DFT results

* C6H6N2O2Te [P-1, triclinic], pressure: 0.5 GPa: r2SCAN+D4+SOC hole conductivity effective mass (directional harmonic mean) 2.051 m₀